Within PBE+D3(BJ), In2SeS (P-6m2) (P-6m2 order with 0% unlike pairs) is found to have an energy per atom referenced to the P$\bar{6}$m2-ordered phase with 33% unlike pairs of -0.720 meV atom⁻¹. trigonal Al$_2$SeS (P3m1, #156) (P3m1 order with 0% unlike pairs) was studied in rSCAN (remark: doubtful: it includes the strain energy of another functional's geometry), where its energy per atom referenced to the P$\bar{6}$m2-ordered phase with 33% unlike pairs equals 0.018 meV atom⁻¹. Within PET-OMat-S+D3(BJ) (machine-learned potential), hexagonal Ga$_2$SeS (P$\bar{6}$m2, #187) (P-6m2 order with 0% unlike pairs) is found to have an energy per atom referenced to the P$\bar{6}$m2-ordered phase with 33% unlike pairs of -0.268 meV atom⁻¹. hexagonal TaAsCl (P$\bar{6}$m2, #187) (P-6m2 order with 0% unlike pairs) was studied in PET-OMat-S (machine-learned potential) (remark: doubtful: it includes the strain energy of another functional's geometry), where its energy per atom referenced to the P$\bar{6}$m2-ordered phase with 33% unlike pairs equals -70.59 meV atom⁻¹.